Calculated properties

At the LAK on r2SCAN geometries level, GaAlAs2 (P-4m2) with Se on 6.25% of the As sites (1.4×10²¹ cm⁻³) (ordered alloy, periodic array of neutral dopants, at the undoped r2SCAN lattice, no spin-orbit coupling) (remark: not checked against measurements; the sampled k-points may miss some valleys) shows an EF − E_CBM of 0.482 eV.
According to HSE06 on r2SCAN geometries, AlP (F-43m) with Si replacing 1.56% of the Al atoms (3.8×10²⁰ cm⁻³) (periodic dopants in charge state q = 0, undoped lattice parameters from r2SCAN, w/o SOC) (remark: not checked against measurements) has an EF − E_CBM of 0.232 eV.
According to LAK on r2SCAN geometries, AlP (F-43m) with 6.25% of the P atoms replaced by Te (1.5×10²¹ cm⁻³) (periodic dopants in charge state q = 0, undoped lattice parameters from r2SCAN, w/o SOC) (remark: not checked against measurements) has an EF − E_CBM of 0.435 eV.
According to DFT-r2SCAN, α-Ga2O3 (R-3c) doped with Hf on 1.56% of the Ga sites (6.5×10²⁰ cm⁻³) (periodic dopants in charge state q = 0, undoped lattice parameters from r2SCAN, w/o SOC) (remark: not checked against measurements) has a penetration of the Fermi level into the rigid conduction band of the undoped host filled with as many electrons of 0.883 eV and a density of states at EF with the host bands unperturbed and EF shifted to give the same electron concentration of 1.3e+21 per eV per cm³.
According to TASK on r2SCAN geometries, GaP (F-43m) with S on 3.12% of the P sites (7.7×10²⁰ cm⁻³) (periodic array of neutral dopants, at the undoped r2SCAN lattice, no spin-orbit coupling) (remark: not checked against measurements; the sampled k-points may miss some valleys) has an EF − E_CBM of 0.230 eV.
According to DFT-r2SCAN, cubic ZnS (F-43m) with Al/(Al+Zn) = 1.56% (4.0×10²⁰ cm⁻³) (periodic dopants in charge state q = 0, undoped lattice parameters from r2SCAN, w/o SOC) (remark: not checked against measurements) has an EF − E_CBM of 0.727 eV.
At the HSE06 on r2SCAN geometries level, rutile GeO2 (P42/mnm) with Sb on 4.17% of the Ge sites (1.5×10²¹ cm⁻³) (periodic array of neutral dopants, at the undoped r2SCAN lattice, no spin-orbit coupling) (remark: not checked against measurements; the Fermi level is uncertain) shows an EF − E_CBM of 1.323 eV.
According to HSE06 on r2SCAN geometries, BP (F-43m) with Te on 3.12% of the P sites (1.3×10²¹ cm⁻³) (periodic array of neutral dopants, at the undoped r2SCAN lattice, no spin-orbit coupling) (remark: not checked against measurements) has a penetration of the Fermi level into the rigid conduction band of the undoped host filled with as many electrons of 0.310 eV and a density of states at EF with the host bands unperturbed and EF shifted to give the same electron concentration of 6.9e+21 per eV per cm³.
At the r2SCAN on r2SCAN+rVV10 geometries level, γ-InSe (R3m) with Si on 3.12% of the In sites (5.3×10²⁰ cm⁻³) (bulk layered crystal, periodic array of neutral dopants, site beside 3 Se and 1 In (in its layer's upper half, along z), at the undoped r2SCAN+rVV10 lattice, site symmetry 3m, no spin-orbit coupling) (remark: not checked against measurements; another form is close in energy, and other methods may prefer it) shows a penetration of the Fermi level into the rigid conduction band of the undoped host filled with as many electrons of 0.771 eV and a density of states at EF with the host bands unperturbed and EF shifted to give the same electron concentration of 4.9e+21 per eV per cm³.
At the DFT-r2SCAN level, BP (F-43m) with Se on 3.12% of the P sites (1.3×10²¹ cm⁻³) (periodic array of neutral dopants, at the undoped r2SCAN lattice, no spin-orbit coupling) (remark: not checked against measurements) shows an EF − E_CBM of 0.289 eV.
At the TASK on r2SCAN geometries level, P6_3mc InN with a substitutional Ge_In concentration of 8.9×10²⁰ cm⁻³ (2.78% of In sites) (periodic dopants in charge state q = 0, undoped lattice parameters from r2SCAN, w/o SOC) (remark: not checked against measurements) shows an EF − E_CBM of 1.541 eV.
According to DFT-r2SCAN, MgZnO2 (Pmc21) with Mo on 3.12% of the Mg sites (6.6×10²⁰ cm⁻³) (ordered alloy, periodic array of neutral dopants, at the undoped r2SCAN lattice, site symmetry 1, no spin-orbit coupling) (remark: not checked against measurements; another form is close in energy, and other methods may prefer it) has a penetration of the Fermi level into the rigid conduction band of the undoped host filled with as many electrons of 0.752 eV and a density of states at EF with the host bands unperturbed and EF shifted to give the same electron concentration of 1.6e+21 per eV per cm³.
According to HSE06 on r2SCAN geometries, AlP (F-43m) with Sn replacing 3.12% of the Al atoms (7.6×10²⁰ cm⁻³) (periodic dopants in charge state q = 0, undoped lattice parameters from r2SCAN, w/o SOC) (remark: not checked against measurements) has a penetration of the Fermi level into the rigid conduction band of the undoped host filled with as many electrons of 0.363 eV and a density of states at EF with the host bands unperturbed and EF shifted to give the same electron concentration of 3.6e+21 per eV per cm³.
At the DFT-r2SCAN level, wurtzite CdS (P63mc) with Ga on 1.39% of the Cd sites (2.8×10²⁰ cm⁻³) (periodic array of neutral dopants, at the undoped r2SCAN+rVV10 lattice, no spin-orbit coupling) (remark: not checked against measurements) shows a penetration of the Fermi level into the rigid conduction band of the undoped host filled with as many electrons of 0.679 eV and a density of states at EF with the host bands unperturbed and EF shifted to give the same electron concentration of 8.2e+20 per eV per cm³.
According to TASK on r2SCAN geometries, 2H-CdSe (P6₃mc) with Br substituting for 2.78% of the Se, 4.9×10²⁰ cm⁻³ (periodic dopant array, charge state q = 0, cell fixed to the undoped r2SCAN+rVV10 lattice, no SOC) (remark: not checked against measurements) has a penetration of the Fermi level into the rigid conduction band of the undoped host filled with as many electrons of 0.955 eV and a density of states at EF with the host bands unperturbed and EF shifted to give the same electron concentration of 1.1e+21 per eV per cm³.
At the DFT-r2SCAN level, Zn-site-doped ZnO (P63mc, [P]/([P]+[Zn]) = 2.78%, N_P = 1.2×10²¹ cm⁻³) (periodic array of neutral dopants, undoped r2SCAN lattice, site symmetry m, no SOC) (remark: not checked against measurements; another form is close in energy, and other methods may prefer it) shows a Fermi level relative to the conduction band minimum of the undoped host at the same electron concentration with a jellium background of 1.222 eV.
According to LAK on r2SCAN geometries, Tl-substituted InGaZnO4 (R3m, 11.1% of the Zn sublattice, 1.4×10²¹ cm⁻³) (Ga and Zn on separate crystal planes, periodically arranged neutral dopants, cell fixed to the undoped r2SCAN one, spin-orbit interaction omitted) (remark: not checked against measurements) has a Fermi level relative to the conduction band minimum of the undoped host at the same electron concentration with a jellium background of 1.312 eV.
At the TASK on r2SCAN geometries level, GaSb (F-43m) with Sn on 3.12% of the Ga sites (5.5×10²⁰ cm⁻³) (periodic array of neutral dopants, at the undoped r2SCAN+rVV10 lattice, no spin-orbit coupling) (remark: not checked against measurements; the sampled k-points may miss some valleys) shows a Fermi level relative to the conduction band minimum of the undoped host at the same electron concentration with a jellium background of 0.540 eV.
According to HSE06 on r2SCAN geometries, Zn-site-doped ZnO (P63mc, [V]/([V]+[Zn]) = 2.78%, N_V = 1.2×10²¹ cm⁻³) (periodic dopants in charge state q = 0, undoped lattice parameters from r2SCAN, w/o SOC) (remark: not checked against measurements) has an EF − E_CBM of 1.174 eV.
At the TASK on r2SCAN geometries level, α-Ga2O3 (R-3c) doped with Si on 3.12% of the Ga sites (1.3×10²¹ cm⁻³) (periodic dopants in charge state q = 0, undoped lattice parameters from r2SCAN, w/o SOC) (remark: not checked against measurements) shows a penetration of the Fermi level into the rigid conduction band of the undoped host filled with as many electrons of 1.208 eV and a density of states at EF with the host bands unperturbed and EF shifted to give the same electron concentration of 2e+21 per eV per cm³.
According to DFT-r2SCAN, Zn2SnO4 (P4122) with Ti on 12.5% of the Zn sites (3.1×10²¹ cm⁻³) (periodic array of neutral dopants, site beside 6 O, at the undoped r2SCAN lattice, no spin-orbit coupling) (remark: not checked against measurements) has a penetration of the Fermi level into the rigid conduction band of the undoped host filled with as many electrons of 1.912 eV and a density of states at EF with the host bands unperturbed and EF shifted to give the same electron concentration of 3.6e+21 per eV per cm³.
According to TASK on r2SCAN geometries, Cl_O-doped TiO2 anatase (I41/amd) at 3.12% O-site occupancy (1.8×10^21 cm^-3) (periodic array of neutral dopants, undoped r2SCAN lattice, site symmetry m, no SOC) (remark: not checked against measurements; the Fermi level is uncertain) has an EF − E_CBM of 0.410 eV.
At the LAK on r2SCAN geometries level, MgZnO2:Mo (space group Pmc2₁) with Mo substituting 6.25% of Mg, [Mo_Mg] = 1.3×10²¹ cm⁻³ (ordered alloy, periodic array of neutral dopants, at the undoped r2SCAN lattice, site symmetry 1, no spin-orbit coupling) (remark: not checked against measurements; another form is close in energy, and other methods may prefer it) shows a Fermi level relative to the conduction band minimum of the undoped host at the same electron concentration with a jellium background of 1.086 eV.
According to HSE06 on r2SCAN geometries, heavily bromine-doped In2O3 (Ia-3) with 4.17% oxygen-site substitution (1.9×10²¹ cm⁻³) (periodic dopants in charge state q = 0, undoped lattice parameters from r2SCAN, w/o SOC) (remark: not checked against measurements) has an EF − E_CBM of 1.760 eV.
At the TASK on r2SCAN+rVV10 geometries level, 2H-MoS2 (space group P63/mmc) with Re replacing 4.17% of the Mo atoms (7.7×10²⁰ cm⁻³) (layered bulk, neutral dopants in a periodic supercell, undoped r2SCAN+rVV10 lattice parameters, without SOC) (remark: not checked against measurements) shows a penetration of the Fermi level into the rigid conduction band of the undoped host filled with as many electrons of 0.035 eV and a density of states at EF with the host bands unperturbed and EF shifted to give the same electron concentration of 1.1e+22 per eV per cm³.
According to TASK on r2SCAN geometries, α-Ga2O3 (R-3c) doped with Cl on 1.04% of the O sites (6.5×10²⁰ cm⁻³) (periodic dopants in charge state q = 0, undoped lattice parameters from r2SCAN, w/o SOC) (remark: not checked against measurements) has an EF − E_CBM of 0.821 eV.
According to DFT-r2SCAN, P-4m2 GaAlAs2 with 3.4×10²⁰ Te atoms/cm³ occupying 1.56% of the As positions (periodically doped ordered alloy, neutral impurities, r2SCAN cell parameters from before doping, excluding SOC) (remark: not checked against measurements; the sampled k-points may miss some valleys) has a Fermi level relative to the conduction band minimum of the undoped host at the same electron concentration with a jellium background of 0.355 eV.
At the TASK on r2SCAN geometries level, BAs (F-43m) with 3.12% of the B atoms replaced by Ge (1.1×10²¹ cm⁻³) (periodic dopants in charge state q = 0, undoped lattice parameters from r2SCAN, w/o SOC) (remark: not checked against measurements) shows a Fermi level relative to the conduction band minimum of the undoped host at the same electron concentration with a jellium background of 0.313 eV.
At the TASK on r2SCAN geometries level, GaP (F-43m) with Sn replacing 3.12% of the Ga atoms (7.7×10²⁰ cm⁻³) (periodic dopants in charge state q = 0, undoped lattice parameters from r2SCAN, w/o SOC) (remark: not checked against measurements; the sampled k-points may miss some valleys) shows a Fermi level relative to the conduction band minimum of the undoped host at the same electron concentration with a jellium background of 0.225 eV.
According to DFT-r2SCAN, H-doped MgZnO2 (Pmc2₁) with 1.56% of the O sites replaced by H (6.6×10²⁰ cm⁻³) (ordered alloy, periodic array of neutral dopants, site beside 2 Mg and 2 Zn, at the undoped r2SCAN lattice, site symmetry m, no spin-orbit coupling) (remark: not checked against measurements; another form is close in energy, and other methods may prefer it) has a penetration of the Fermi level into the rigid conduction band of the undoped host filled with as many electrons of 0.752 eV and a density of states at EF with the host bands unperturbed and EF shifted to give the same electron concentration of 1.6e+21 per eV per cm³.
At the LAK on r2SCAN geometries level, GaAlAs2 (P-4m2) at a substitutional S doping level of 1.4×10²¹/cm³ (6.25% of As positions) (periodically doped ordered alloy, neutral impurities, r2SCAN cell parameters from before doping, excluding SOC) (remark: not checked against measurements) shows a penetration of the Fermi level into the rigid conduction band of the undoped host filled with as many electrons of 0.498 eV and a density of states at EF with the host bands unperturbed and EF shifted to give the same electron concentration of 7.5e+21 per eV per cm³.
According to HSE06 on r2SCAN geometries, P-4m2 Si3Ge with 3.8×10²⁰ Bi atoms/cm³ occupying 3.12% of the Ge positions (periodically doped ordered alloy, neutral impurities, r2SCAN cell parameters from before doping, excluding SOC) (remark: not checked against measurements) has a penetration of the Fermi level into the rigid conduction band of the undoped host filled with as many electrons of 0.297 eV and a density of states at EF with the host bands unperturbed and EF shifted to give the same electron concentration of 3e+21 per eV per cm³.